DFT results

Calculations on cubic AuNi3N [Pm-3m, no. 221] with r2SCAN yield an interband ε2 (3 eV) of 10 and an interband ε2 (5 eV) of 11.
With r2SCAN, we obtain for HfZrGeC [P-6m2] an interband ε2 (0.5 eV) of 41, an interband ε2 (0.75 eV) of 23, an interband ε2 (1 eV) of 19, an interband ε2 (1.25 eV) of 18, an interband ε2 (1.5 eV) of 18 and an interband ε2 (2 eV) of 20.
With r2SCAN, we obtain for SmScSi [I4/mmm] an interband ε2 (3 eV) of 11 and an interband ε2 (5 eV) of 8.4.
Calculations on V5Mn4Rh [P4/mmm] with r2SCAN yield an interband ε2 (0.5 eV) of 74, an interband ε2 (0.75 eV) of 41, an interband ε2 (1 eV) of 29, an interband ε2 (1.25 eV) of 27, an interband ε2 (1.5 eV) of 25 and an interband ε2 (2 eV) of 19.
Calculations on orthorhombic Ni6B2P [Immm, no. 71] with r2SCAN yield an interband ε2 (3 eV) of 9.3 and an interband ε2 (5 eV) of 7.6.
Calculations on La2YScO [P4/mmm] with r2SCAN+rVV10 yield an interband ε2 (3 eV) of 9.1 and an interband ε2 (5 eV) of 5.8.
Calculations on Dy2Pt7In16 [Cmmm] with r2SCAN yield an interband ε2 (0.5 eV) of 93, an interband ε2 (0.75 eV) of 45, an interband ε2 (1 eV) of 27, an interband ε2 (1.25 eV) of 23, an interband ε2 (1.5 eV) of 21 and an interband ε2 (2 eV) of 24.
Calculations on orthorhombic Ga4PdMg [Cmcm, no. 63] with r2SCAN yield an interband ε2 (3 eV) of 13 and an interband ε2 (5 eV) of 4.8.
Calculations on hexagonal Ga3Pt3Ni2 [P63/mcm, no. 193] with r2SCAN yield an interband ε2 (3 eV) of 10 and an interband ε2 (5 eV) of 9.1.
With r2SCAN, we obtain for monoclinic Zn2Mg5 [C2/c, no. 15] an interband ε2 (0.5 eV) of 154, an interband ε2 (0.75 eV) of 88, an interband ε2 (1 eV) of 72, an interband ε2 (1.25 eV) of 49, an interband ε2 (1.5 eV) of 33 and an interband ε2 (2 eV) of 18.
Calculations on orthorhombic HfBaSe3 [C2221, no. 20] with r2SCAN+rVV10 yield an interband ε2 (0.5 eV) of 2.5, an interband ε2 (0.75 eV) of 2.4, an interband ε2 (1 eV) of 9.1, an interband ε2 (1.25 eV) of 6.4, an interband ε2 (1.5 eV) of 2.4 and an interband ε2 (2 eV) of 1.7.
With r2SCAN, we obtain for tetragonal Al4Cu3PtCa2 [P-4m2, no. 115] an interband ε2 (0.5 eV) of 113, an interband ε2 (0.75 eV) of 70, an interband ε2 (1 eV) of 34, an interband ε2 (1.25 eV) of 23, an interband ε2 (1.5 eV) of 14 and an interband ε2 (2 eV) of 12.
Calculations on tetragonal SnZnNi [P4/nmm, no. 129] with r2SCAN yield an interband ε2 (0.5 eV) of 32, an interband ε2 (0.75 eV) of 33, an interband ε2 (1 eV) of 22, an interband ε2 (1.25 eV) of 15, an interband ε2 (1.5 eV) of 13 and an interband ε2 (2 eV) of 16.
With r2SCAN, we obtain for tetragonal Sn4AgIr3La2 [P-4m2, no. 115] an interband ε2 (0.5 eV) of 67, an interband ε2 (0.75 eV) of 58, an interband ε2 (1 eV) of 36, an interband ε2 (1.25 eV) of 26, an interband ε2 (1.5 eV) of 14 and an interband ε2 (2 eV) of 12.
Calculations on Ho3Cu4Si4 [Immm] with r2SCAN yield an interband ε2 (3 eV) of 17 and an interband ε2 (5 eV) of 10.
With r2SCAN, we obtain for Ba2InReO6 [Fm-3m] an interband ε2 (0.5 eV) of 1.1, an interband ε2 (0.75 eV) of 0.09, an interband ε2 (1 eV) of 0.00, an interband ε2 (1.25 eV) of 0.00, an interband ε2 (1.5 eV) of 0.00 and an interband ε2 (2 eV) of 0.01.
With r2SCAN, we obtain for hexagonal AlZrHf [P63/mmc, no. 194] an interband ε2 (0.5 eV) of 23, an interband ε2 (0.75 eV) of 21, an interband ε2 (1 eV) of 31, an interband ε2 (1.25 eV) of 25, an interband ε2 (1.5 eV) of 24 and an interband ε2 (2 eV) of 19.
Calculations on rhombohedral Sn2Au15Sr2 [R-3m, no. 166] with r2SCAN yield an interband ε2 (0.5 eV) of 97, an interband ε2 (0.75 eV) of 53, an interband ε2 (1 eV) of 41, an interband ε2 (1.25 eV) of 33, an interband ε2 (1.5 eV) of 21 and an interband ε2 (2 eV) of 12.
With r2SCAN, we obtain for tetragonal Cr5B3 [I4/mcm, no. 140] an interband ε2 (0.5 eV) of 120, an interband ε2 (0.75 eV) of 67, an interband ε2 (1 eV) of 37, an interband ε2 (1.25 eV) of 23, an interband ε2 (1.5 eV) of 20 and an interband ε2 (2 eV) of 19.
With r2SCAN, we obtain for cubic Ag3GeO4 [P-43n, no. 218] an interband ε2 (0.5 eV) of 17, an interband ε2 (0.75 eV) of 2.4, an interband ε2 (1 eV) of 0.47, an interband ε2 (1.25 eV) of 0.91, an interband ε2 (1.5 eV) of 1.3 and an interband ε2 (2 eV) of 2.3.
With r2SCAN, we obtain for tetragonal SnPd2BaSb [P4/nmm, no. 129] an interband ε2 (3 eV) of 5.6 and an interband ε2 (5 eV) of 7.1.
With r2SCAN, we obtain for tetragonal In8Hg [I4/mmm, no. 139] an interband ε2 (3 eV) of 4.8 and an interband ε2 (5 eV) of 1.1.
With r2SCAN, we obtain for tetragonal Pt2NiCo [P4/mmm, no. 123] an interband ε2 (0.5 eV) of 24, an interband ε2 (0.75 eV) of 38, an interband ε2 (1 eV) of 41, an interband ε2 (1.25 eV) of 35, an interband ε2 (1.5 eV) of 34 and an interband ε2 (2 eV) of 28.
With r2SCAN, we obtain for monoclinic ZnCu4 [C2/m, no. 12] an interband ε2 (3 eV) of 5.8 and an interband ε2 (5 eV) of 6.4.